Q: What does GGA-PBE give for Ti$_{3}$VO$_{8}$ in Cm?
A: The formation energy from the elements is -2.89 eV/atom.

Q: What does GGA-PBE give for GeSi$_{3}$C (010) in Cm (3.5 Å film)?
A: The ionization potential is 5.10 eV.

Task: estimate the r²SCAN result for Nb₂MoCN₂(11-20) surface in P-6m2, no. 187 (5.9 Å thick film).
Answer: N(E) within ~0.2 eV of E$_{F}$ 0.608 states/eV per atom

Q: What does GGA-PBE give for Na$_{3}$Li$_{3}$Bi$_{2}$ in P$\bar{6}$m2?
A: The incompressibility is 21 GPa.

Q: What does HSE06@PBE give for wurtzite BN (10$\bar{1}$0) (8.8 Å film)?
A: The ionization potential is 7.21 eV.

Q: What does GGA-PBE give for In$_{5}$PAs$_{4}$ (11$\bar{2}$0) in R3m (8.7 Å film)?
A: The avg. NN distance r$_{NN}$ is 2.629 Å, the z$_{max}$ − z$_{min}$ of the slab's atomic positions is 7.161 Å and the shortest interatomic distance is 2.547 Å.

Task: estimate the GGA-PBE result for a substitutional C impurity at the N site (C$_{\mathrm{N}}$) (site 1 of 3) in Y$_{2}$Sc$_{3}$N$_{5}$ in Immm (10% C) (remark: doubtful).
Answer: net spin magnetization integrated over the cell 0.474 μB and maximum atom-resolved spin moment 0.124 μB

Task: estimate the RPBE result for In$_{4}$AlAs$_{5}$ (11$\bar{2}$0) in R3m (8.6 Å film).
Answer: theoretical smallest direct gap 1.151 eV

Q: What does LDA give for NiCuAlIn in I4/mmm (remark: doubtful: it includes the strain energy of another functional's geometry)?
A: The ΔH$_{mix}$ relative to NiCuAl$_{2}$ (P4/mmm) and NiCuIn$_{2}$ (P4/mmm) is 62.52 meV/atom.

Q: What does PBE+D3 give for a sheet of BiSbTe$_{3}$ in P2/m (1 layer)?
A: The ionization potential is 4.97 eV.

Task: estimate the GGA-PBEsol result for FeCoPt$_{2}$ in P4mm.
Answer: lattice parameter a 2.684 Å, unit-cell parameter c 7.281 Å, crystallographic density D$_{x}$ 15.99 g/cc, avg. NN distance r$_{NN}$ 2.542 Å and mean bond length at the Pt site for 12-fold coordination 2.710 Å

Q: What does MEAM (force field) give for LiMg$_{7}$ in Im$\bar{3}$m?
A: The incompressibility is 34 GPa.